Calculations on an interstitial Fe atom in tetragonal rutile stannic oxide with DD-RSH-CAM (remark: a lower state may be missing; this method missed its lab check on levels) yield a photoluminescence linewidth at room temperature for recombination of a valence-band hole with the defect in charge state +2 of 0.71 eV.
Calculations on the first transition state in the aqueous cleavage of the Si-O bond of Si(OH)2-O in the ring Si(OH)2O(SiH2O)4 (a cluster model of SiO2) by acid hydrolysis with H3O⁺ (3 further explicit waters, etchant at 1 mol/L, associative path; at this point: Si-O forms) with ωB97M-V/SMD//B3LYP-D4 yield a Si-O WBO (bond to leaving group) of 0.65, a charge of the central Si in Knizia's intrinsic atomic orbital scheme of 1.91 e, an IAO charge q(O) of the leaving atom of -1.02 e and a Wiberg bond order (WBO) of the forming silicon–oxygen bond of 0.23.
Calculations on an S atom (in C2H5S; bonded to C, and to 2 Cu of the surface) of the adsorbed product of the step EtSH → SEt* + H* (EtSH dissociates at a bond to H) on bare Cu(111) surface (surface concentration Γ = 1.14 nm⁻²) with PBEsol ΔSCF on r²SCAN+rVV10 geometries (remark: its lab check passed, but had no case like this; the product may have lower forms) yield a S 2p3/2 BE (vs. EF, one-point calibration to experiment) of 161.78 eV.
With LAK on r²SCAN geometries, we obtain for an O atom (bonded to 3 In and 1 Ga; 2.73 Å from the defect) at an O vacancy (charge 0; the missing O was bonded to 1 In and 2 Ga; nearest metals Ga at 1.4 Å, Ga at 1.6 Å, In at 2.6 Å, In at 3.8 Å and In at 3.9 Å) in amorphous In-Ga-O with In:Ga = 1:1 (remark: such values missed their lab check; a learned potential made the glass) a ¹⁷O C_Q of 1.46 MHz.
Calculations on one N2 molecule in a-Si:H with 10 at.% H (H12Si108 model) (bottleneck in one amorphous cell, ringed by 16 Si atoms, centred 1.34 Å from the closest atom of the unperturbed matrix, shortest contact d(N–H) = 2.07 Å) with r²SCAN+rVV10 (remark: not checked against measurements; a learned potential made the glass; for the intact gas, which may also react with the glass) yield an activation energy of permeability (peak of the lowest-barrier path across the glass, gas-phase reference) of 1.74 eV, a bottleneck energy of the easiest diffusion path through the glass, relative to the most stable site of 1.58 eV and a change in the permeation barrier due to zero-point motion of 0.04 eV.
With r²SCAN+rVV10 with HSE06 band edges, we obtain for an interstitial Co atom in h-boron nitride [P63/mmc] (under the most favourable growth conditions for the dopant, Δμ_Co = 0 eV relative to the elemental phase) (remark: a lower state may be missing; not checked against measurements) a defect formation energy at the valence band maximum (q = +1) of 0.12 eV, a defect formation energy at the valence band maximum (q = 0) of 4.10 eV, a defect formation energy at the valence band maximum (q = -1) of 8.40 eV, a defect formation energy at the valence band maximum (q = -2) of 14.79 eV and a defect formation energy at mid-gap of 2.88 eV.
With harmonic transition-state theory on r²SCAN+rVV10//rev-vdW-DF2, we obtain for the reaction MoH2(Cp)* → MoH2* + (Cp)* on Mo(111) (remark: the same calculation in rev-vdW-DF2 missed its lab check on barriers) a log10 of the forward rate constant in s⁻¹ at 200 °C of 4.4, a log10 of the forward rate constant in s⁻¹ at 300 °C of 5.9, a log10 of the forward rate constant in s⁻¹ at 400 °C of 6.9 and a common logarithm of the rate constant of the back reaction in s⁻¹ per site, at 300 °C and unit coverages of 6.2.
With HSE06 on r²SCAN geometries, we obtain for an O atom (bonded to 2 In, 1 Ga and 1 Zn; to 2 In and 1 Ga without the defect; 2.05 Å from the defect) at an O vacancy holding one H (charge -1; as H on metal; the missing O was bonded to 1 In, 1 Ga and 1 Zn; nearest metals Zn at 1.5 Å, Ga at 2.0 Å, In at 2.8 Å, In at 3.2 Å and Ga at 3.3 Å) in amorphous InGaZnO4 (cooled at 270 K/ps) (remark: such values missed their lab check; a learned potential made the glass; it may ionize in a larger cell; metals trap two of the electrons, and in HSE06 such forms are almost never as stable as charge +1) a ¹⁷O C_Q of 3.22 MHz.
With r²SCAN-D4//ωB97X-D3(BJ), we obtain for the gas-phase reaction e + SnF4(PH3) → SnF3(PH3) + F⁺ + 2e (remark: not checked against measurements) a thermodynamic threshold (T = 0 K) of 22.16 eV.
With rev-vdW-DF2, we obtain for intralayer interstitial O in free-standing monolayer MoS2 (2H phase) a q at EF = E_VBM + Eg/2 of 0.00 e.
With HSE06 + Boltzmann transport with a constant mean free path, we obtain for LiTi3S6 [P-3m1] (r2SCAN structure) (remark: the same calculation in r2SCAN missed its lab check; without dispersion, so weakly bound layers or chains may lie too far apart; so anisotropic that a polycrystal's value can lie far from the mean; numerically unsure, as it hardly conducts in one direction) a 295 K ordinary Hall coeff. (low field, B along a, − for electrons, + for holes) of -7.35 ×10⁻¹⁰ m³/C, an initial slope dρ_H/dB of the ordinary Hall resistivity at 295 K for B ∥ c (negative if electron-like) of -8.97 ×10⁻¹⁰ m³/C and a directional mean of the ordinary Hall coefficient for ωcτ ≪ 1 at 295 K (RH < 0 for electrons) of -7.89 ×10⁻¹⁰ m³/C.
With r²SCAN+rVV10//rev-vdW-DF2, we obtain for the cleavage of adsorbed SiClF2 into adsorbed SiF2 and one Cl adatom on the Si-terminated (021) face of TiSi2 in the C49 structure (lattice constants ordered a < c < b) (remark: not checked against measurements) a reaction energy relative to isolated adsorbed species, without coadsorbate interactions of -0.51 eV.
Calculations on MoO2Cl2 adsorbed on Si(110):H with one Si–H bond per top-layer atom (1.25 nm² periodic slab, gas held at 10 Pa) with transition-state theory on rev-vdW-DF2//r²SCAN+rVV10 (remark: not checked against measurements) yield a log10 θeq of the intact molecule at 250 °C, neglecting reactions of -10.0.
With r²SCAN ΔSCF on HSE06 geometries, we obtain for a Si atom (bonded to 3 N at 1.68 to 1.75 Å and 1 Si at 2.39 Å; 0.8 Å into the amorphous Si3N4 from the interface) in a stack of Si3N4 on (001) silicon (remark: atoms' shifts narrowly missed their lab check; one small model of the interface; the frozen core made Si's shifts 12% too large in test molecules; includes this model's interface dipole) a Si 2p core-level shift with respect to the mean binding energy in the silicon interior of 1.64 eV.
With r²SCAN, we obtain for an O vacancy near the interface of La-doped HfO2/SiO2 on Si(001) (4.8 Å into the amorphous HfO2 from interface 2, the first interface of SiO2 with HfO2, total charge +1, reaction: H in the O vacancy → the vacancy + H on a nearby anion) (remark: one path at one site in one model; the products have a lower arrangement; only H's modes are counted; not checked against measurements) a ΔZPE of the forward barrier for H of -0.070 eV, a ZPE correction to the forward barrier (D) of -0.050 eV, a ZPE correction to the reverse activation energy (H) of -0.173 eV, a ΔE_ZPE,rev (D) of -0.123 eV, a zero-point energy correction to the reaction energy, with hydrogen of 0.103 eV and a zero-point energy contribution to ΔE of reaction, with deuterium of 0.073 eV.
With PBEsol ΔSCF on r²SCAN+rVV10 geometries, we obtain for a Sn atom (in C4H13N2Sn; bonded to H and 2 N, and to O of the surface) of the adsorbed product of the step O-Sn(NMe2)3* → O-SnH(NMe2)2* + MeN=CH2 (earlier: Sn(NMe2)4 binds at O-H and loses NMe2 as HNMe2) on α-cristobalite SiO2(101) with 4.9 single silanols per nm² (coverage 0.61 per nm²) (remark: not checked against measurements; the product may have lower forms) a core-level Sn 3d5/2 binding-energy shift (relative to Sn bonded to 4 N in gaseous Sn(NMe2)4) of 1.60 eV.
Calculations on the reaction Ni(cyclo[C(CHCH3)CHCHCHCH])(EtCp)* → Ni(EtCp)* + cyclo[C(CHCH3)CHCHCHCH]* on Ni-terminated δ-Ni2Si(100) (axes b < a < c) with r²SCAN+rVV10//rev-vdW-DF2 (remark: this method puts whole depositions too far uphill) yield a reaction energy relative to isolated adsorbed species, without coadsorbate interactions of -0.23 eV.
With r²SCAN, we obtain for an O atom (bonded to 3 In and 1 Ga; 3.03 Å from the defect) at interstitial H (charge -1; as a hydroxyl; nearest metals Ga at 2.4 Å, Zn at 2.6 Å, In at 2.7 Å, Ga at 2.8 Å and In at 2.9 Å) in amorphous In-Ga-Zn oxide (In:Ga:Zn = 3:2:1) (remark: not checked against measurements; a learned potential made the glass; it may ionize in a larger cell; metals trap two of the electrons, and in HSE06 such forms are almost never as stable as charge +1; without the cell's charged background, about 0.2 eV higher per unit of positive charge; with the core hole its sign may differ) an O 1s BE shift (initial state only) vs. mean O BE of the defect-free film of 0.28 eV and a change in the atom's initial-state O 1s binding energy on introducing the defect of 0.09 eV.
With r²SCAN+rVV10, we obtain for the reaction MoF6 → MoF6* (between the inhibitors) at a full inhibitor layer of acetylacetone (enol) (bound by Hacac → C5H7O2* + ½ H2; 2.7 per nm²) on bare W(110) (1.48 nm² cell) (remark: not checked against measurements; the inhibitors move aside, over an unknown barrier) a reaction energy to the adsorbed products, relative to the separated reactants of -2.06 eV.
Calculations on cyclo[CCCH2CH2CCHCH2CH]* + O* → cyclo[CCCH2CH2CCCH2CH]* + OH* on Ru(0001) with r²SCAN+rVV10//rev-vdW-DF2 (remark: not checked against measurements) yield a reaction energy relative to isolated adsorbed species, without coadsorbate interactions of 0.34 eV.
With r²SCAN, we obtain for Ge substituting for Al at the unstable stacking fault for [001] slip on the (110) plane of RuAl (ruthenium aluminide) [Pm-3m] (remark: not checked against measurements; this method probably overstates the magnetism; the straight path's top, though a path that relaxes sideways is lower) a segregation energy at the site closest to the fault plane (negative = bound) of -0.200 eV.
With B3LYP-D4/C-PCM, we obtain for SiH(SiH3)2-Cl in water (dash indicates the target bond, before onset of attack) an interatomic distance r(Si-Cl) for the bond to the departing group of 2.118 angstrom.
With r²SCAN+rVV10, we obtain for anatase TiO2 (001) (bulk I41/amd, free-standing slab, 6 cation layers) (relaxed in-plane lattice parameters, as-cut surface areas, clean surfaces) (remark: not checked against measurements) a cation layer 1 effective coordination number (layers numbered from the surface, mean of top and bottom) of 4.9, a cation layer 2 effective coordination number (layers numbered from the surface, mean of top and bottom) of 5.5 and a cation layer 3 effective coordination number (layers numbered from the surface, mean of top and bottom) of 5.5.
Calculations on a Ga atom (bonded to 4 O; 2.72 Å from the defect) at interstitial H (charge +1; as a hydroxyl; nearest metals Ga at 2.3 Å, Zn at 2.4 Å, Ga at 2.7 Å, Zn at 2.9 Å and Ga at 3.6 Å) in amorphous phase of In-Ga-Zn-O with 1:1:2 cation stoichiometry with LAK on r²SCAN geometries (remark: such values missed their lab check; a learned potential made the glass) yield a ⁷¹Ga quadrupole coupling constant (C_Q) of -16.3 MHz.